r²SCAN predicts that tetragonal Cu1 O1 Sc1 Te1 (space group P4/nmm) has a DOS effective mass m_d* of the conduction band of 5.4 m₀, an effective density of states for electrons at T = 300 K of 3.1e+20 per cm³, an energy distance from the lowest conduction band to the next of 0.00 eV, a hole mass of 0.47 m₀, a valence band DOS mass of 2.4 m₀ and an effective valence band density of states (300 K) of 9.4e+19 per cm³.
r2SCAN+rVV10 gives C12H18BaN8O10 (space group C2) a DOS effective mass m_d* of the conduction band of 8.3 m₀, an effective density of states for electrons at T = 300 K of 6e+20 per cm³, an energy distance from the lowest conduction band to the next of 0.02 eV, a hole mass of 3.3 m₀, a valence band DOS mass of 8.5 m₀ and an effective valence band density of states (300 K) of 6.2e+20 per cm³.
r²SCAN gives monoclinic As2 Au2 K1 Na3 (space group Pm) a DOS effective mass m_d* of the conduction band of 0.33 m₀, an effective density of states for electrons at T = 300 K of 4.7e+18 per cm³, an energy distance from the lowest conduction band to the next of 0.63 eV, a hole mass of 0.86 m₀, a valence band DOS mass of 1.1 m₀ and an effective valence band density of states (300 K) of 3e+19 per cm³.
r²SCAN predicts that He2CaZrF6 (space group Fm-3m) has a DOS effective mass m_d* of the conduction band of 13 m₀, an effective density of states for electrons at T = 300 K of 1.2e+21 per cm³, an energy distance from the lowest conduction band to the next of 0.00 eV, a hole mass of 5.6 m₀, a valence band DOS mass of 21 m₀ and an effective valence band density of states (300 K) of 2.4e+21 per cm³.
r²SCAN predicts that orthorhombic Ge2 O7 Ta2 (space group Cmc2_1) has a DOS effective mass m_d* of the conduction band of 1.2 m₀, an effective density of states for electrons at T = 300 K of 3.2e+19 per cm³, an energy distance from the lowest conduction band to the next of 0.15 eV, a hole mass of 2.5 m₀, a valence band DOS mass of 3.2 m₀ and an effective valence band density of states (300 K) of 1.4e+20 per cm³.
r2SCAN+rVV10 predicts that triclinic C8H10Br2N6Zn (space group P-1) has a DOS effective mass m_d* of the conduction band of 6.0 m₀, an effective density of states for electrons at T = 300 K of 3.7e+20 per cm³, an energy distance from the lowest conduction band to the next of 0.11 eV, a hole mass of 7.2 m₀, a valence band DOS mass of 9.5 m₀ and an effective valence band density of states (300 K) of 7.4e+20 per cm³.
r2SCAN+rVV10 predicts that trigonal CmH2Cl (space group P-3m1) has a DOS effective mass m_d* of the conduction band of 7.0 m₀, an effective density of states for electrons at T = 300 K of 4.6e+20 per cm³, a gap to the next-higher conduction band in the same spin channel of 0.01 eV, a hole mass of 0.54 m₀, a valence band DOS mass of 1.3 m₀ and an effective valence band density of states (300 K) of 3.8e+19 per cm³.
r2SCAN+U gives hexagonal dysprosium manganite (space group P6_3cm) a DOS effective mass m_d* of the conduction band of 0.99 m₀, an effective density of states for electrons at T = 300 K of 2.5e+19 per cm³, a gap to the next-higher conduction band in the same spin channel of 0.00 eV, a ΔE from CBM to opposite-spin CBM of 0.61 eV, a hole mass of 6.4 m₀ and a valence band DOS mass of 5.7 m₀.
r2SCAN+rVV10 gives 1T-platinum disulphide a DOS effective mass m_d* of the conduction band of 1.2 m₀, an effective density of states for electrons at T = 300 K of 3.2e+19 per cm³, an energy distance from the lowest conduction band to the next of 0.88 eV, a hole mass of 0.78 m₀, a valence band DOS mass of 3.4 m₀ and an effective valence band density of states (300 K) of 1.5e+20 per cm³.
r2SCAN+rVV10 predicts that tetragonal lead monotelluride (space group I4/mmm) has a DOS effective mass m_d* of the conduction band of 2.0 m₀, an effective density of states for electrons at T = 300 K of 7.2e+19 per cm³, an energy distance from the lowest conduction band to the next of 1.30 eV, a hole mass of 0.39 m₀, a valence band DOS mass of 0.64 m₀ and an effective valence band density of states (300 K) of 1.3e+19 per cm³. As measured, PbTe (halite, Fm-3m) has a hole mass of 0.14 m_e (density-of-states).
r2SCAN+U gives orthorhombic Co1 Cr1 Mn1 O4 (space group Imma) a DOS effective mass m_d* of the conduction band of 1.1 m₀, an effective density of states for electrons at T = 300 K of 2.9e+19 per cm³, a gap to the next-higher conduction band in the same spin channel of 0.00 eV, a hole mass of 11 m₀, a valence band DOS mass of 14 m₀ and an effective valence band density of states (300 K) of 1.3e+21 per cm³.
r²SCAN gives TlNpNbO6 (space group P-31c) a DOS effective mass m_d* of the conduction band of 9.7 m₀, an effective density of states for electrons at T = 300 K of 7.5e+20 per cm³, a gap to the next-higher conduction band in the same spin channel of 0.00 eV, a ΔE from CBM to opposite-spin CBM of 0.18 eV, a hole mass of 3.1 m₀ and a valence band DOS mass of 1.9 m₀.
r2SCAN+rVV10 gives monoclinic Pu1 S4 Sc1 Tl2 (space group P2/m) a DOS effective mass m_d* of the conduction band of 12 m₀, an effective density of states for electrons at T = 300 K of 1e+21 per cm³, a gap to the next-higher conduction band in the same spin channel of 0.00 eV, a hole mass of 21 m₀, a valence band DOS mass of 8.8 m₀ and an effective valence band density of states (300 K) of 6.6e+20 per cm³.
r2SCAN+U predicts that elpasolite Cs2LiUCl6 has a DOS effective mass m_d* of the conduction band of 2.8 m₀, an effective density of states for electrons at T = 300 K of 1.2e+20 per cm³, a gap to the next-higher conduction band in the same spin channel of 0.00 eV, a ΔE from CBM to opposite-spin CBM of 0.55 eV, a valence band DOS mass of 21 m₀ and an effective valence band density of states (300 K) of 2.4e+21 per cm³.
r²SCAN gives rhombohedral As1 Au1 Si1 (space group R3m) a DOS effective mass m_d* of the conduction band of 0.63 m₀, an effective density of states for electrons at T = 300 K of 1.2e+19 per cm³, an energy distance from the lowest conduction band to the next of 1.64 eV, a hole mass of 0.25 m₀, a valence band DOS mass of 2.4 m₀ and an effective valence band density of states (300 K) of 9.4e+19 per cm³.
r²SCAN gives monoclinic As2 O8 Ra1 Zr1 (space group C2/m) a DOS effective mass m_d* of the conduction band of 2.1 m₀, an effective density of states for electrons at T = 300 K of 7.5e+19 per cm³, an energy distance from the lowest conduction band to the next of 0.76 eV, a hole mass of 3.7 m₀, a valence band DOS mass of 7.0 m₀ and an effective valence band density of states (300 K) of 4.6e+20 per cm³.
r2SCAN+rVV10 predicts that Rb3KCdCl6 (space group R-3c) has a DOS effective mass m_d* of the conduction band of 0.51 m₀, an effective density of states for electrons at T = 300 K of 9.2e+18 per cm³, an energy distance from the lowest conduction band to the next of 0.71 eV, a hole mass of 7.0 m₀, a valence band DOS mass of 11 m₀ and an effective valence band density of states (300 K) of 9.5e+20 per cm³.
r²SCAN predicts that rhombohedral Cd1 F3 Na1 (space group R3c) has a DOS effective mass m_d* of the conduction band of 0.52 m₀, an effective density of states for electrons at T = 300 K of 9.3e+18 per cm³, an energy distance from the lowest conduction band to the next of 4.37 eV, a hole mass of 2.4 m₀, a valence band DOS mass of 11 m₀ and an effective valence band density of states (300 K) of 9.2e+20 per cm³.
r2SCAN+rVV10 gives Ca4Te3I2 (space group C2/m) a DOS effective mass m_d* of the conduction band of 0.65 m₀, an effective density of states for electrons at T = 300 K of 1.3e+19 per cm³, an energy distance from the lowest conduction band to the next of 0.84 eV, a hole mass of 1.1 m₀, a valence band DOS mass of 1.8 m₀ and an effective valence band density of states (300 K) of 5.9e+19 per cm³.
r2SCAN+rVV10 predicts that monoclinic Bi2 Br9 Rb3 (space group P2_1/c) has a DOS effective mass m_d* of the conduction band of 0.97 m₀, an effective density of states for electrons at T = 300 K of 2.4e+19 per cm³, an energy distance from the lowest conduction band to the next of 0.00 eV, a hole mass of 2.0 m₀, a valence band DOS mass of 3.0 m₀ and an effective valence band density of states (300 K) of 1.3e+20 per cm³.
r2SCAN+rVV10 gives orthorhombic Gd1 Hg1 Rb1 Se3 (space group Cmcm) a DOS effective mass m_d* of the conduction band of 0.27 m₀, an effective density of states for electrons at T = 300 K of 3.5e+18 per cm³, a gap to the next-higher conduction band in the same spin channel of 0.57 eV, a hole mass of 0.78 m₀, a valence band DOS mass of 1.1 m₀ and an effective valence band density of states (300 K) of 2.9e+19 per cm³.
r2SCAN+rVV10 predicts that monoclinic C7H5N3S2 (space group P2_1/c) has a DOS effective mass m_d* of the conduction band of 4.2 m₀, an effective density of states for electrons at T = 300 K of 2.2e+20 per cm³, an energy distance from the lowest conduction band to the next of 0.00 eV, a hole mass of 6.5 m₀, a valence band DOS mass of 8.3 m₀ and an effective valence band density of states (300 K) of 6e+20 per cm³.
r²SCAN gives rhombohedral Al1 H6 Li1 Na2 (space group R-3) a DOS effective mass m_d* of the conduction band of 0.82 m₀, an effective density of states for electrons at T = 300 K of 1.9e+19 per cm³, an energy distance from the lowest conduction band to the next of 1.39 eV, a hole mass of 0.94 m₀, a valence band DOS mass of 2.4 m₀ and an effective valence band density of states (300 K) of 9.6e+19 per cm³.
r²SCAN gives RaSiH6 (space group R-3m) a DOS effective mass m_d* of the conduction band of 0.34 m₀, an effective density of states for electrons at T = 300 K of 5e+18 per cm³, an energy distance from the lowest conduction band to the next of 2.26 eV, a hole mass of 0.95 m₀, a valence band DOS mass of 2.0 m₀ and an effective valence band density of states (300 K) of 6.9e+19 per cm³.